Calculated properties

crystal & symmetry & theory & result & expt. \\
\hline
cubic LiAu & F-43m & r2SCAN with independent particles and G0W0's gap & νd 8.3; difference in optical absorption threshold between polarizations 0.00 eV; ε∞ (IPA) 5.87; photovoltaic efficiency limit for an absorber thickness of 500 nm 1.2 %; abs. coeff. (589 nm) 0.00 per μm & - \\
monoclinic Hg2WO4 & C2/c & r2SCAN with independent particles and HSE06's gap & νd 12.2; difference in optical absorption threshold between polarizations 0.21 eV; ε∞ (IPA) 5.21; photovoltaic efficiency limit for an absorber thickness of 500 nm 1.2 %; abs. coeff. (589 nm) 0.00 per μm & - \\
triclinic LaBiTc2O10 & P1 & r2SCAN with independent particles and HSE06's gap & νd 14.2; difference in optical absorption threshold between polarizations 0.10 eV; ε∞ (IPA) 4.85; photovoltaic efficiency limit for an absorber thickness of 500 nm 2.6 %; abs. coeff. (589 nm) 0.00 per μm & - \\
4H-GaN & - & r2SCAN with independent particles and HSE06's gap & νd 20.4; difference in optical absorption threshold between polarizations 0.01 eV; ε∞ (IPA) 4.98; photovoltaic efficiency limit for an absorber thickness of 500 nm 3.3 %; abs. coeff. (589 nm) 0.00 per μm & GaN (wurtzite, P63mc): electronic permittivity 5.47 (300 K) \\
CsScP2S6 & P312 & r2SCAN+rVV10 with independent particles and HSE06's gap & νd 14.6 & - \\